{"formula": "atomic F on the Si-terminated tetragonal WSi2(112) surface", "case": "fluorine in the energetically favored site, area density 1.2 nm⁻²", "xc": "r2SCAN+rVV10 on rescaled rev-vdW-DF2 geometries", "remark": "the same calculation in rev-vdW-DF2 missed its lab check on pure metals", "adsorption energy (F taken from gaseous HF minus ½ H2, negative if exothermic) [eV]": -2.01}